First-principles data

Q: What does MACE-MPA-0 (machine-learned potential) give for Hg₃PbTe₄ (No. 215)?
A: The shear modulus (Hill average) is 2.30 GPa, the Young's modulus (Hill average) is 6.74 GPa, the elastic constant C11 is 40.57 GPa, the elastic constant C12 is 32.42 GPa, the elastic constant C44 is 1.53 GPa and the Poisson's ratio (Hill average) is 0.468.

Q: What does AM05 give for ordered GeTe₀.₅S₁.₅ (No. 5) (remark: doubtful)?
A: The hole mass (harmonic mean over directions) is 1.440 m_e.

Q: What does r²SCAN+rVV10 give for beta-Si₃N₄ (-1.6% uniaxial strain parallel to [0001])?
A: The hole mass (harmonic mean over directions) is 1.074 m_e, the energy relative to the unstrained cell is 4.501 meV/atom and the uniaxial stress, positive in tension is -8.785 GPa.

Task: estimate the DFT (LDA) result for InAlBSb₃ (No. 9).
Answer: energy of formation 0.14 eV/atom

Task: estimate the v2-sregTM result for Pr₂Fe₂O₃Se₂ (No. 139) (-3% (001) biaxial strain).
Answer: net moment 1.18 μB/atom

Task: estimate the vdW-DF-cx result for LuRu₂GeSi (No. 107) (remark: doubtful: it includes the strain energy of another functional's geometry).
Answer: energy of formation -0.68 eV/atom

Q: What does LAK give for C₇H₈N₄Te (No. 4) (biaxially strained by -3% in the (010) plane, cell otherwise fixed) (remark: doubtful)?
A: The mean electron mass is 4.44 m_e.

Task: estimate the BEEF-vdW result for MnRuZnGa (F-43m) (spins up-up-down-down).
Answer: net moment 0.00 μB/atom